hydroxylated monoclinic ZrO2(-111), with 4.5 bridging OH per nm², tricarbonyl(trimethylenemethane)ruthenium adsorbed on a full inhibitor layer of acetic acid (bound by AcOH + OH* → C2H3O2* + H2O; 4.5 per nm²), 1.33 nm² cell; r²SCAN+rVV10; shortest distance from the molecule's O to the surface's Zr 2.60 Å; height of the precursor's Ru above the undisturbed layer's top heavy atom 1.4 Å; net Bader charge of the adsorbed molecule -0.01 e